Computed values

Formula & Symmetry & Theory & Formation energy from the elements [eV atom⁻¹] \\
\hline
Ba₂MoN₃ & P-1 & DFT (r2SCAN) & -1.04 \\
MgP₈N₁₄ & Cmcm & DFT (r2SCAN) & -0.59 \\
Ta3Ge2 & P4/mbm & DFT (r2SCAN) & -0.33 \\
TiNiPt₂ & I4/mmm & DFT (r2SCAN) & -0.80 \\
Nb4FeSi & P4/mcc & DFT (r2SCAN) & -0.26 \\
Ni2Pt2Cu & Immm & DFT (r2SCAN) & -0.11 \\
La₄PdPtI₂ & P2/m & r²SCAN+rVV10 & -1.20 \\
Zr2Ti3Al & P-62c & DFT (r2SCAN) & -0.18 \\